First-principles data

orthorhombic ordered Sn0.25Ge0.5Si0.25O2 (Imm2), substitutional B impurity at the Ge site (B_Ge) (site 2 of 2), 16.7% B doping by GGA-PBEsol -> largest single-site spin moment (m_max) 0.280 μ_B
orthorhombic ordered MnGa0.5Al0.5 (Pmmm), (110)-oriented surface, 13.0 Å thick layer by PW91 -> largest single-site spin moment (m_max) 3.120 μ_B